Calculated properties

substrate-free 1L 2H-WSe₂ containing an intralayer Al interstitial by dielectric-dependent range-separated hybrid r²SCAN (remark: the same atoms are lower as another defect; such values missed their lab check) → (+/0) CTL above the VBM 0.64 eV, (+/0) CTL below the CBM 1.94 eV, vacuum-referenced (+1/0) charge transition level -5.13 eV, (0/-) CTL above the VBM 1.53 eV, (0/-) CTL below the CBM 1.04 eV, vacuum-referenced (0/-1) charge transition level -4.23 eV